According to HSE06, InScTi6N2 (P4/mmm) has a calculated band gap of 0.00 eV.
According to PBEsol, YMg (Pm-3m) (on the lattice of MgLa) has an elastic stiffness coefficient c44 of 32.94 GPa, a longitudinal sound velocity vl (polycrystalline) of 4.121 km/s, a polycrystalline transverse sound velocity of 2.437 km/s and a Debye temperature from elastic constants of 259.0 K. In the lab, unstrained YMg (Pm-3m) shows a C44 of 39 GPa.
At the PBEsol level, Ba2Y2Sn2O (I4/mmm) shows a 589 nm reflectivity of 46.15 %, a n at 589 nm of 2.723, an absorption index k at 589 nm of 2.523, a n at 193 nm of 0.944 and an absorption index k at 193 nm of 1.870.
According to HSE06, SnTiO4 (I-4m2) has an atomic volume of 12.5 Å3/atom.
At the r2SCAN level, Ag2AlGaTe4 (Pc) shows an atomic volume of 30.7 Å3/atom.
According to r2SCAN+SOC, FeZr2Hf4As2 (Amm2) (-1% uniaxial strain along [010]) has a calculated band gap of 0.00 eV.
According to MACE-MPA-0 (machine-learned potential), SnNi2Cr (Pm-3m) (remark: not the ground state) has a formation energy of 0.04 eV per atom.
According to vdW-DF3-opt2, GaAlCu3NiHf2 (P3m1) (at 2.5 GPa) has a calculated band gap of 0.00 eV.
According to HSE06, Ge2SnS3Se3 (P3m1) (remark: doubtful: it includes the strain energy of another functional's geometry) has a formation energy of -0.22 eV per atom.
According to r2SCAN+rVV10, Nb2Sn3SSe9 (P3m1) (+3% biaxial strain in the (0001) plane) has a perpendicular strain ε⊥ along the (0001) normal of -2.174 %.
According to LAK, AuNi2Hf2 (P4/mbm) has an average DOS within approximately ±0.2 eV of the Fermi level of 0.492 states/eV per atom.
According to PBEsol, Pt3Rh (P4/nmm) has an atomic volume of 14.6 Å3/atom.
According to SCAN, NbLaO4 (I41/amd) (remark: doubtful) has a hole effective mass mh* harmonically averaged over directions of 1.749 mₑ.
According to LDA, Y2PN2 (I4/mmm) has an average DOS within approximately ±0.2 eV of the Fermi level of 0.431 states/eV per atom.
According to PET-OMAD-S (machine-learned potential), Pd5CdSb (P4/mmm) has an elastic stiffness coefficient c44 of 67.03 GPa, a VRH Poisson's ratio of 0.356, a longitudinal sound velocity vl (polycrystalline) of 4.417 km/s, a polycrystalline transverse sound velocity of 2.087 km/s and a Debye temperature from elastic constants of 272.7 K.
According to HSE06, Ta2P3 (C2/m) has a calculated band gap of 0.00 eV.